First-principles data

formula & symmetry & case & theory & result \\
\hline
CuAu-I-type PtMn & - & +2.25% (110) biaxial strain & PBEsol+SOC & net spin moment 0.0 μB/atom \\
PtZn2Al & P63/mmc & - & PET-OMat-S (machine-learned potential) & cell volume per atom 16 Å³ per atom \\